Calculated properties

## BiVC2 (P63mc), sheet, 2 layers
optB86b-vdW results
remark: doubtful
vacuum work function: 5.91 eV

## FePtNi (P3m1), (11-20) surface, 4.0 Å film
LDA results
vacuum work function: 4.71 eV

## L12 Fe3Ga (Pm-3m), (111) surface, 8.4 Å film
r²SCAN results
vacuum work function: 4.71 eV

## Ta2NbN3 (P-62m), (10-10) slab, thickness t = 4.5 Å
GGA-PBEsol results
vacuum work function: 4.61 eV

## fluorite-type cobalt disilicide (Fm-3m), (1 1 0) slab, thickness t = 11.3 Å
PW91 results
vacuum work function: 4.91 eV
experiment: CoSi2 (Fm-3m): work function 4.62 eV (polycrystal)

## TiFeSb, (110) surface slab, about 8 Å thick, with manganese in place of the outermost titanium
LDA results
vacuum work function: 4.64 eV

## LuH2 (lutetium dihydride), (111) surface slab, about 14 Å thick, with bromine in place of the outermost hydrogen
r²SCAN+D3(BJ) results
vacuum work function: 3.77 eV

## RuCo3Ni2 (P3m1), (11-20) slab, thickness t = 7.6 Å
GGA-PBEsol results
vacuum work function: 4.56 eV

## PtAl (P4/mmm), (1 1 0) slab, thickness t = 13.7 Å
GGA-PBEsol results
vacuum work function: 4.92 eV

## Cu6Zn (C2/m), (100) surface, 5.1 Å film
GGA-PBEsol results
vacuum work function: 4.71 eV

## Ag2In3 (P-3m1), (10-10) slab, thickness t = 8.3 Å
GGA-PBE results
vacuum work function: 4.00 eV

## CuIn2PS2 (I-4m2), (1 0 0) slab, thickness t = 6.0 Å
GGA-PBEsol results
remark: doubtful
vacuum work function: 4.58 eV

## NbWS2Se2 (Cm), 2D sheet, number of layers: 1
GGA-PBEsol results
remark: doubtful
vacuum work function: 5.43 eV

## 1T-titanium diselenide (P-3m1), 2D sheet, number of layers: 1
r²SCAN results
vacuum work function: 5.43 eV

## β-molybdenum disilicide, (0001) slab, thickness t = 13.1 Å
LDA results
vacuum work function: 4.45 eV
experiment: MoSi2 (I4/mmm): work function 4.73 eV

## rutile-type vanadium(II) fluoride, (0 0 1) slab, thickness t = 6.6 Å
GGA-PBE results
vacuum work function: 2.61 eV